Crystal & Case & Functional & Remark & Result \\
\hline
melt-quenched amorphous InGaZnO$_4$ (quench rate 3 K/ps) & Ga atom (bonded to 4 O; 3.74 Å from the defect) at an O vacancy holding two H (charge 0; as two H on metals; the missing O was bonded to 3 In and 1 Zn; nearest metals Zn at 1.9 Å, In at 2.2 Å, In at 2.2 Å, In at 2.3 Å and Ga at 3.1 Å) & DFT-r2SCAN & such values missed their lab check; a learned potential made the glass & quadrupole coupling C_Q of ⁷¹Ga 14.4 MHz; field-gradient asymmetry η 0.54 \\
a-SiO$_2$ (4.1 OH/nm²) & reaction [C4H9O3P]H* + Hf(NEtMe)4 → [C4H9O3P]Hf(NEtMe)3* + HNEtMe (Hf(NEtMe)4 = tetrakis(ethylmethylamido)hafnium) at a full inhibitor layer of butylphosphonic acid (bound by BuPO3H2 + OH* → PC4H10O3* + H2O; 3.4 per nm²), less one molecule per cell,, 1.45 nm² supercell, gas pressure 10 Pa & transition-state theory on ωB97M-V//r2SCAN+rVV10 & not checked against measurements; a chelated product may be lower; an upper limit; one patch of a glass that a learned potential made; the slab has a lower form; with estimated vibrations & log10 of the net rate per site in s⁻¹, ignoring competing reactions (150 °C) 4.1; log10 of the net rate per site in s⁻¹, ignoring competing reactions (250 °C) 4.1; log10 of the net rate per site in s⁻¹, ignoring competing reactions (350 °C) 4.0 \\
bare Ru(0001) & reaction RuO4 → RuO3* + O* at a full inhibitor layer of (dimethylamino)trimethylsilane (bound by SiMe3(NMe2) → SiC5H14N* + ½ H2; 1.9 per nm²), 1.57 nm² cell & r2SCAN+rVV10 & not checked against measurements; from a constrained structure, not a true saddle; the inhibitors move aside, over an unknown barrier & transition-state energy (relative to the separated reactants) -4.56 eV; shift of the transition-state energy by the inhibitor (inhibited less uninhibited surface, each at its best site) 0.70 eV \\